## bismuth niobate (space group C2/c)
r2SCAN results
mean onsite force constant of the bismuth atoms: 143 N/m
mean onsite force constant of the niobium atoms: 533 N/m
mean onsite force constant of the oxygen atoms: 183 N/m

## NiAs2O4 (space group P42/mbc)
r²SCAN+U results
mean onsite force constant of the nickel atoms: 224 N/m
mean onsite force constant of the arsenic atoms: 355 N/m
mean onsite force constant of the oxygen atoms: 221 N/m

## Y<sub>3</sub>AgO<sub>6</sub> (space group P-1)
r2SCAN results
mean onsite force constant of the silver atoms: 389 N/m
mean onsite force constant of the yttrium atoms: 224 N/m
mean onsite force constant of the oxygen atoms: 175 N/m

## wurtzite-stannite Cu2HgGeS4 (space group Pmn21)
r2SCAN results
mean onsite force constant of the copper atoms: 61 N/m
mean onsite force constant of the mercury atoms: 66 N/m
mean onsite force constant of the germanium atoms: 227 N/m
mean onsite force constant of the sulfur atoms: 144 N/m

## BiCO<sub>3</sub> (space group R-3m)
r²SCAN+rVV10 results
mean onsite force constant of the bismuth atoms: 121 N/m
mean onsite force constant of the carbon atoms: 900 N/m
mean onsite force constant of the oxygen atoms: 384 N/m

## Sr<sub>4</sub>Sb<sub>6</sub>O<sub>19</sub> (space group I23)
r2SCAN results
mean onsite force constant of the strontium atoms: 93 N/m
mean onsite force constant of the antimony atoms: 608 N/m
mean onsite force constant of the oxygen atoms: 232 N/m

## BiPtAlO<sub>6</sub> (space group P-31c)
r2SCAN results
mean onsite force constant of the bismuth atoms: 305 N/m
mean onsite force constant of the platinum atoms: 728 N/m
mean onsite force constant of the aluminum atoms: 279 N/m
mean onsite force constant of the oxygen atoms: 230 N/m

## 4H-tin disulfide
r²SCAN+rVV10 results
mean onsite force constant of the tin atoms: 181 N/m
mean onsite force constant of the sulfur atoms: 126 N/m

## stibioclaudetite (SbAsO<sub>3</sub>)
r²SCAN+rVV10 results
mean onsite force constant of the antimony atoms: 296 N/m
mean onsite force constant of the arsenic atoms: 399 N/m
mean onsite force constant of the oxygen atoms: 217 N/m

## MnInCrSe<sub>3</sub> (space group Cmcm)
r2SCAN results
mean onsite force constant of the manganese atoms: 103 N/m
mean onsite force constant of the indium atoms: 24 N/m
mean onsite force constant of the chromium atoms: 116 N/m
mean onsite force constant of the selenium atoms: 99 N/m

## potassium silicide (space group P-43n)
r2SCAN results
mean onsite force constant of the potassium atoms: 27 N/m
mean onsite force constant of the silicon atoms: 125 N/m

## Sr<sub>2</sub>CuFeO<sub>3</sub>S (space group P4/nmm)
r2SCAN results
mean onsite force constant of the strontium atoms: 112 N/m
mean onsite force constant of the copper atoms: 39 N/m
mean onsite force constant of the iron atoms: 271 N/m
mean onsite force constant of the oxygen atoms: 150 N/m
mean onsite force constant of the sulfur atoms: 102 N/m

## Sr<sub>6</sub>TeSe<sub>3</sub>S<sub>2</sub> (space group C2/m)
r²SCAN+rVV10 results
mean onsite force constant of the strontium atoms: 77 N/m
mean onsite force constant of the tellurium atoms: 95 N/m
mean onsite force constant of the selenium atoms: 75 N/m
mean onsite force constant of the sulfur atoms: 66 N/m

## zinc-blende manganese selenide (space group F-43m)
r2SCAN results
mean onsite force constant of the manganese atoms: 100 N/m
mean onsite force constant of the selenium atoms: 116 N/m

## CsCl-type thallium iodide
r²SCAN+rVV10 results
mean onsite force constant of the thallium atoms: 16 N/m
mean onsite force constant of the iodine atoms: 27 N/m

## Mg<sub>30</sub>CdZnO<sub>32</sub> (space group P4/mmm)
r2SCAN results
mean onsite force constant of the magnesium atoms: 187 N/m
mean onsite force constant of the cadmium atoms: 244 N/m
mean onsite force constant of the zinc atoms: 153 N/m
mean onsite force constant of the oxygen atoms: 195 N/m

## Cs<sub>2</sub>RbIrCl<sub>6</sub> (space group Fm-3m)
r²SCAN+rVV10 results
mean onsite force constant of the cesium atoms: 15 N/m
mean onsite force constant of the rubidium atoms: 60 N/m
mean onsite force constant of the iridium atoms: 378 N/m
mean onsite force constant of the chlorine atoms: 89 N/m

## Sc<sub>2</sub>AsTe (space group P6<sub>3</sub>/mmc)
r2SCAN results
mean onsite force constant of the scandium atoms: 108 N/m
mean onsite force constant of the arsenic atoms: 149 N/m
mean onsite force constant of the tellurium atoms: 109 N/m

## silver aluminum selenide (space group P-4m2)
r²SCAN+rVV10 results
mean onsite force constant of the silver atoms: 53 N/m
mean onsite force constant of the aluminum atoms: 162 N/m
mean onsite force constant of the selenium atoms: 137 N/m

## Sm<sub>2</sub>O<sub>2</sub>Se (space group P-3m1)
r2SCAN results
mean onsite force constant of the samarium atoms: 203 N/m
mean onsite force constant of the oxygen atoms: 151 N/m
mean onsite force constant of the selenium atoms: 109 N/m

## MnTi<sub>4</sub>(PO<sub>4</sub>)<sub>6</sub> (space group R-3)
r²SCAN+U results
mean onsite force constant of the manganese atoms: 98 N/m
mean onsite force constant of the titanium atoms: 404 N/m
mean onsite force constant of the phosphorus atoms: 985 N/m
mean onsite force constant of the oxygen atoms: 353 N/m

## MgCdS<sub>2</sub> (space group I-42d)
r2SCAN results
mean onsite force constant of the magnesium atoms: 112 N/m
mean onsite force constant of the cadmium atoms: 96 N/m
mean onsite force constant of the sulfur atoms: 126 N/m

## Mg(VO)2(PO4)2 (space group C2/m)
r²SCAN+U results
mean onsite force constant of the magnesium atoms: 189 N/m
mean onsite force constant of the vanadium atoms: 507 N/m
mean onsite force constant of the phosphorus atoms: 987 N/m
mean onsite force constant of the oxygen atoms: 347 N/m

## Cu2CdSnTe4 (space group I-42m)
r²SCAN+rVV10 results
mean onsite force constant of the copper atoms: 65 N/m
mean onsite force constant of the cadmium atoms: 76 N/m
mean onsite force constant of the tin atoms: 143 N/m
mean onsite force constant of the tellurium atoms: 118 N/m